DFT results

Q: What does HSE06@PBE give for monoclinic Cd₄SbB₃O₁₀ (space group Cm)?
A: The computed band gap is 2.8 eV.

Q: What does PBE give for monoclinic ordered IrAuGa₁.₅Al₁.₅ (space group Pm) (remark: doubtful: it includes the strain energy of another functional's geometry)?
A: The energy of formation is -0.5 eV/atom.

Task: estimate the LDA+U result for monoclinic MnPTe₃ (space group C2).
Answer: largest spin moment on one atom 3.856 μB

Task: estimate the SevenNet-0 (machine-learned potential) result for trigonal WVTiN₃ (space group P3m1).
Answer: energy of formation -1.0 eV/atom

Task: estimate the HSE06@PBE result for Zn4Se2STe (space group Pm) (+0.75% biaxial strain in the (010) plane).
Answer: computed band gap 1.6 eV

Q: What does GFN1-xTB (tight binding) give for In4SbP3 (space group P-43m)?
A: The volume is 28 Å³/atom.

Task: estimate the PBEsol result for a 2D sheet of GaSbTe₃.
Answer: density of states within about 0.2 eV of the Fermi level 0.360 states/eV per atom

Q: What does HSE03 give for rhombohedral InSbSe₂Te (space group R3m) (fixed BiSbSe₂Te cell)?
A: The computed smallest direct gap is 1.211 eV.

Task: estimate the PBEsol result for trigonal Ti₂HfN₃ (space group P3̄m1) (-1.5% [0001] uniaxial strain, lateral dimensions fixed).
Answer: density of states within about 0.2 eV of the Fermi level 0.340 states/eV per atom, energy relative to the unstrained cell 3.632 meV/atom and uniaxial stress, positive in tension -7.604 GPa

Task: estimate the LDA result for rhombohedral ordered In₀.₅Ga₁.₅O₃ (space group R3) (+3% biaxial strain parallel to (0001), zero out-of-plane strain).
Answer: mean in-plane stress, positive in tension 14.59 GPa

Task: estimate the optB88-vdW result for β-BiI (space group C2/m) (-0.5% isotropic strain within the (100) plane).
Answer: energy relative to the unstrained cell 0.225 meV/atom and mean in-plane stress, positive in tension -0.183 GPa

Task: estimate the PBE+SOC result for tetragonal ordered Rb₀.₅K₀.₅H (space group P4/mmm).
Answer: hole mass (harmonic mean over directions) 0.954 m_e